Relaxed structures from a DFT study of OH adsorbed on fluorinated anatase TiO2(001), with 4.7 terminal F per nm²

They can include metastable forms and reference structures, such as a clean host or a free molecule. Learned potentials proposed many of the starting structures, and made any amorphous part.

A slab (F12HO67Ti36, net moment 1 μB), relaxed in r2SCAN+rVV10 with the first 57 atoms held:
116
Lattice="11.3252 0 0 0 11.3252 0 0 0 27" pbc="T T F"
F 3.768 4.335 5.008
F 7.544 4.325 5
F 11.319 4.337 5.009
F 3.769 6.906 5.009
F 7.546 6.896 5.016
F 11.319 6.907 5.008
O 3.77 1.609 5.82
O 7.545 1.607 5.821
O 11.318 1.609 5.819
O 3.769 9.633 5.819
O 7.543 9.63 5.817
O 11.322 9.633 5.818
Ti 3.769 3.296 6.407
Ti 7.545 3.295 6.405
Ti 11.319 3.296 6.407
Ti 3.769 7.946 6.407
Ti 7.545 7.944 6.408
Ti 11.32 7.946 6.406
Ti 3.769 11.283 6.59
Ti 7.544 11.28 6.59
Ti 11.319 11.283 6.589
O 1.882 3.5 6.858
O 5.658 3.503 6.857
O 9.432 3.503 6.857
O 1.882 7.74 6.858
O 5.657 7.74 6.858
O 9.433 7.743 6.859
O 1.882 11.284 6.949
O 5.657 11.283 6.949
O 9.432 11.28 6.949
O 3.77 3.715 8.383
O 7.545 3.715 8.383
O 11.32 3.714 8.383
O 3.77 7.529 8.384
O 7.545 7.529 8.384
O 11.32 7.528 8.384
O 3.769 11.283 8.504
O 7.545 11.282 8.504
O 11.319 11.285 8.504
Ti 1.884 3.74 8.813
Ti 5.659 3.74 8.813
Ti 9.433 3.74 8.813
Ti 1.882 7.504 8.814
Ti 5.657 7.505 8.814
Ti 9.433 7.505 8.814
Ti 1.882 11.285 8.899
Ti 5.657 11.286 8.899
Ti 9.432 11.286 8.899
O 1.883 5.622 9.229
O 5.657 5.622 9.229
O 9.433 5.622 9.229
O 1.882 1.847 9.27
O 5.657 1.847 9.27
O 9.431 1.847 9.27
O 1.881 9.396 9.271
O 5.657 9.396 9.271
O 9.433 9.396 9.272
O 1.951 3.737 10.806
O 5.657 3.734 10.805
O 9.364 3.737 10.806
O 1.898 7.5 10.843
O 9.416 7.5 10.843
O 1.879 11.297 10.849
O 9.435 11.297 10.849
O 5.657 7.502 10.853
O 5.658 11.29 10.859
Ti 1.895 1.869 11.183
Ti 5.657 1.868 11.198
Ti 9.418 1.869 11.183
Ti 1.865 5.632 11.268
Ti 5.658 5.623 11.273
Ti 9.451 5.632 11.267
Ti 1.848 9.379 11.27
Ti 5.657 9.368 11.291
Ti 9.466 9.379 11.27
O 3.769 1.855 11.611
O 7.545 1.856 11.611
O 11.32 1.986 11.553
O 11.32 5.512 11.617
O 11.32 9.401 11.587
O 3.778 5.592 11.705
O 7.536 5.592 11.705
O 3.766 9.414 11.727
O 7.549 9.414 11.727
O 1.86 1.74 13.169
O 9.454 1.74 13.169
O 5.657 1.865 13.166
O 5.657 5.364 13.233
O 1.879 5.495 13.23
O 9.434 5.495 13.23
O 1.855 9.626 13.251
O 5.657 9.587 13.256
O 9.46 9.628 13.251
Ti 11.32 1.957 13.426
F 11.319 7.499 13.361
Ti 3.773 1.827 13.515
Ti 7.541 1.828 13.515
Ti 3.762 5.189 13.668
Ti 7.552 5.189 13.668
Ti 11.319 5.429 13.717
Ti 11.32 9.404 13.745
Ti 3.767 9.814 13.682
Ti 7.548 9.814 13.683
O 11.319 0.082 14.025
O 11.319 3.631 14.076
O 3.703 3.493 14.245
O 7.611 3.493 14.245
O 3.788 0.175 14.283
O 7.526 0.175 14.283
F 3.796 6.199 15.092
F 7.517 6.199 15.091
F 3.731 8.758 15.072
F 7.585 8.758 15.073
F 11.319 6.012 15.402
O 11.32 8.967 15.46
H 11.322 8.066 15.818

A slab (F12HO67Ti36, net moment 1 μB), relaxed in r2SCAN+rVV10 with the first 57 atoms held:
116
Lattice="11.3252 0 0 0 11.3252 0 0 0 27" pbc="T T F"
F 3.768 4.335 5.008
F 7.544 4.325 5
F 11.319 4.337 5.009
F 3.769 6.906 5.009
F 7.546 6.896 5.016
F 11.319 6.907 5.008
O 3.77 1.609 5.82
O 7.545 1.607 5.821
O 11.318 1.609 5.819
O 3.769 9.633 5.819
O 7.543 9.63 5.817
O 11.322 9.633 5.818
Ti 3.769 3.296 6.407
Ti 7.545 3.295 6.405
Ti 11.319 3.296 6.407
Ti 3.769 7.946 6.407
Ti 7.545 7.944 6.408
Ti 11.32 7.946 6.406
Ti 3.769 11.283 6.59
Ti 7.544 11.28 6.59
Ti 11.319 11.283 6.589
O 1.882 3.5 6.858
O 5.658 3.503 6.857
O 9.432 3.503 6.857
O 1.882 7.74 6.858
O 5.657 7.74 6.858
O 9.433 7.743 6.859
O 1.882 11.284 6.949
O 5.657 11.283 6.949
O 9.432 11.28 6.949
O 3.77 3.715 8.383
O 7.545 3.715 8.383
O 11.32 3.714 8.383
O 3.77 7.529 8.384
O 7.545 7.529 8.384
O 11.32 7.528 8.384
O 3.769 11.283 8.504
O 7.545 11.282 8.504
O 11.319 11.285 8.504
Ti 1.884 3.74 8.813
Ti 5.659 3.74 8.813
Ti 9.433 3.74 8.813
Ti 1.882 7.504 8.814
Ti 5.657 7.505 8.814
Ti 9.433 7.505 8.814
Ti 1.882 11.285 8.899
Ti 5.657 11.286 8.899
Ti 9.432 11.286 8.899
O 1.883 5.622 9.229
O 5.657 5.622 9.229
O 9.433 5.622 9.229
O 1.882 1.847 9.27
O 5.657 1.847 9.27
O 9.431 1.847 9.27
O 1.881 9.396 9.271
O 5.657 9.396 9.271
O 9.433 9.396 9.272
O 1.853 3.749 10.801
O 5.687 3.749 10.801
O 9.432 3.737 10.808
O 1.854 7.496 10.827
O 5.685 7.497 10.827
O 9.432 7.505 10.845
O 1.904 11.281 10.876
O 5.635 11.281 10.876
O 9.432 11.289 10.855
Ti 1.941 1.864 11.224
Ti 5.598 1.864 11.225
Ti 9.432 1.863 11.211
Ti 1.813 5.62 11.231
Ti 5.727 5.62 11.231
Ti 9.432 5.628 11.242
Ti 1.868 9.369 11.278
Ti 5.671 9.369 11.278
Ti 9.432 9.385 11.28
O 0.002 1.848 11.603
O 7.537 1.848 11.603
O 3.769 1.923 11.594
O 3.77 5.563 11.613
O 7.565 5.56 11.661
O 11.3 5.56 11.661
O 3.769 9.355 11.671
O 7.549 9.442 11.696
O 11.316 9.441 11.697
O 9.432 1.858 13.171
O 1.895 1.987 13.174
O 5.644 1.987 13.174
O 9.432 5.528 13.22
O 1.852 5.614 13.2
O 5.688 5.615 13.2
O 9.432 9.563 13.248
O 1.865 9.323 13.26
O 5.674 9.323 13.26
Ti 0.014 1.874 13.483
Ti 7.525 1.874 13.484
Ti 3.77 5.516 13.461
O 3.769 11.313 13.458
Ti 3.769 2.011 13.693
Ti 7.56 5.256 13.677
Ti 11.304 5.257 13.677
Ti 3.769 9.431 13.673
Ti 0 9.786 13.692
Ti 7.539 9.785 13.692
F 3.77 7.394 14.044
O 3.77 3.85 14.068
O 0.078 0.171 14.174
O 7.461 0.171 14.174
O 7.563 3.573 14.217
O 11.301 3.573 14.217
F 7.548 6.25 15.116
F 11.317 6.251 15.115
F 7.603 8.861 15.174
F 11.261 8.863 15.176
O 3.771 1.333 15.371
F 3.772 9.774 15.436
H 3.772 0.436 15.739

A slab (F12HO67Ti36, net moment 1 μB), relaxed in r2SCAN+rVV10 with the first 57 atoms held:
116
Lattice="11.3252 0 0 0 11.3252 0 0 0 27" pbc="T T F"
F 3.768 4.335 5.008
F 7.544 4.325 5
F 11.319 4.337 5.009
F 3.769 6.906 5.009
F 7.546 6.896 5.016
F 11.319 6.907 5.008
O 3.77 1.609 5.82
O 7.545 1.607 5.821
O 11.318 1.609 5.819
O 3.769 9.633 5.819
O 7.543 9.63 5.817
O 11.322 9.633 5.818
Ti 3.769 3.296 6.407
Ti 7.545 3.295 6.405
Ti 11.319 3.296 6.407
Ti 3.769 7.946 6.407
Ti 7.545 7.944 6.408
Ti 11.32 7.946 6.406
Ti 3.769 11.283 6.59
Ti 7.544 11.28 6.59
Ti 11.319 11.283 6.589
O 1.882 3.5 6.858
O 5.658 3.503 6.857
O 9.432 3.503 6.857
O 1.882 7.74 6.858
O 5.657 7.74 6.858
O 9.433 7.743 6.859
O 1.882 11.284 6.949
O 5.657 11.283 6.949
O 9.432 11.28 6.949
O 3.77 3.715 8.383
O 7.545 3.715 8.383
O 11.32 3.714 8.383
O 3.77 7.529 8.384
O 7.545 7.529 8.384
O 11.32 7.528 8.384
O 3.769 11.283 8.504
O 7.545 11.282 8.504
O 11.319 11.285 8.504
Ti 1.884 3.74 8.813
Ti 5.659 3.74 8.813
Ti 9.433 3.74 8.813
Ti 1.882 7.504 8.814
Ti 5.657 7.505 8.814
Ti 9.433 7.505 8.814
Ti 1.882 11.285 8.899
Ti 5.657 11.286 8.899
Ti 9.432 11.286 8.899
O 1.883 5.622 9.229
O 5.657 5.622 9.229
O 9.433 5.622 9.229
O 1.882 1.847 9.27
O 5.657 1.847 9.27
O 9.431 1.847 9.27
O 1.881 9.396 9.271
O 5.657 9.396 9.271
O 9.433 9.396 9.272
O 1.879 3.74 10.798
O 5.646 3.744 10.804
O 9.43 3.746 10.803
O 1.869 7.501 10.818
O 5.654 7.502 10.845
O 9.428 7.504 10.849
O 1.84 11.286 10.842
O 5.677 11.286 10.857
O 9.453 11.282 10.862
Ti 1.874 1.859 11.198
Ti 5.647 1.868 11.197
Ti 9.428 1.867 11.198
Ti 1.888 5.621 11.261
Ti 5.645 5.628 11.265
Ti 9.425 5.624 11.264
Ti 1.918 9.364 11.28
Ti 5.63 9.375 11.274
Ti 9.424 9.369 11.285
O 3.758 1.835 11.584
O 7.542 1.866 11.58
O 11.313 1.884 11.599
O 3.763 5.595 11.688
O 7.538 5.595 11.692
O 11.316 5.606 11.692
O 3.771 9.446 11.671
O 7.55 9.41 11.725
O 0.006 9.377 11.772
O 5.657 1.909 13.133
O 9.419 1.891 13.143
O 1.87 1.865 13.159
O 1.875 5.306 13.202
O 5.646 5.427 13.222
O 9.428 5.415 13.218
O 1.889 9.972 13.238
O 5.648 9.531 13.254
O 9.42 9.61 13.272
Ti 3.764 1.837 13.502
Ti 7.534 1.878 13.492
Ti 11.311 1.891 13.513
O 2.653 8.03 13.541
Ti 3.76 5.195 13.68
Ti 7.534 5.211 13.667
Ti 11.314 5.198 13.651
Ti 7.529 9.833 13.701
Ti 11.265 9.896 13.685
Ti 3.824 9.75 13.803
O 3.831 0.199 14.227
O 7.513 0.207 14.233
O 11.238 0.247 14.297
O 3.784 3.518 14.263
O 7.538 3.532 14.27
O 11.286 3.53 14.298
H 2.171 7.857 14.372
F 0.072 6.312 14.999
F 7.546 6.288 15.04
F 3.721 6.225 15.108
F 0.206 8.832 15.054
F 7.553 8.863 15.149
F 4.005 9.149 15.444
